Computed values

- La2YScSe6 (space group P21/c), at 300 K: r2SCAN+rVV10 phonon frequency at 50% of cumulative κ_lat (grain size 100 nm) 55 cm⁻¹, phonon frequency at 90% of cumulative κ_lat (grain size 100 nm) 173 cm⁻¹
- MgMo2O4 (space group Fd-3m), at 600 K: r2SCAN+U phonon frequency at 50% of cumulative κ_lat (grain size 100 nm) 88 cm⁻¹, phonon frequency at 90% of cumulative κ_lat (grain size 100 nm) 198 cm⁻¹
- trigonal Cu2Mg2Ba3Sb4 (space group P-3m1), at 300 K: r2SCAN+rVV10 phonon frequency at 50% of cumulative κ_lat (grain size 100 nm) 59 cm⁻¹, phonon frequency at 90% of cumulative κ_lat (grain size 100 nm) 107 cm⁻¹
- tetragonal Ru2MgO6 (space group P42/mnm), at 300 K: DFT (r2SCAN) phonon frequency at 50% of cumulative κ_lat (grain size 100 nm) 117 cm⁻¹, phonon frequency at 90% of cumulative κ_lat (grain size 100 nm) 289 cm⁻¹
- tetragonal Bi2YO4Br (space group P4/mmm), at 300 K: DFT (r2SCAN) phonon frequency at 50% of cumulative κ_lat (grain size 100 nm) 75 cm⁻¹, phonon frequency at 90% of cumulative κ_lat (grain size 100 nm) 313 cm⁻¹
- Na3La9O3(BO3)8 (space group P-62m), at 600 K: DFT (r2SCAN) phonon frequency at 50% of cumulative κ_lat (grain size 100 nm) 55 cm⁻¹, phonon frequency at 90% of cumulative κ_lat (grain size 100 nm) 341 cm⁻¹
- hexagonal AlBa3N3 (space group P63/m), at 600 K: DFT (r2SCAN) phonon frequency at 50% of cumulative κ_lat (grain size 100 nm) 43 cm⁻¹, phonon frequency at 90% of cumulative κ_lat (grain size 100 nm) 222 cm⁻¹
- monoclinic In2MnSe2S2 (space group C2), at 600 K: r2SCAN+rVV10 phonon frequency at 50% of cumulative κ_lat (grain size 100 nm) 38 cm⁻¹, phonon frequency at 90% of cumulative κ_lat (grain size 100 nm) 75 cm⁻¹
- tetragonal Sn7Ir5 (space group I4mm), at 300 K: DFT (r2SCAN) phonon frequency at 50% of cumulative κ_lat (grain size 100 nm) 50 cm⁻¹, phonon frequency at 90% of cumulative κ_lat (grain size 100 nm) 110 cm⁻¹
- AgAlCr4Se8 (space group F-43m), at 300 K: DFT (r2SCAN) phonon frequency at 50% of cumulative κ_lat (grain size 100 nm) 48 cm⁻¹, phonon frequency at 90% of cumulative κ_lat (grain size 100 nm) 127 cm⁻¹
- orthorhombic AlSrB3O7 (space group Cmme), at 600 K: DFT (r2SCAN) phonon frequency at 50% of cumulative κ_lat (grain size 100 nm) 188 cm⁻¹, phonon frequency at 90% of cumulative κ_lat (grain size 100 nm) 669 cm⁻¹
- hexagonal LaCl3, at 300 K: r2SCAN+rVV10 phonon frequency at 50% of cumulative κ_lat (grain size 100 nm) 57 cm⁻¹, phonon frequency at 90% of cumulative κ_lat (grain size 100 nm) 166 cm⁻¹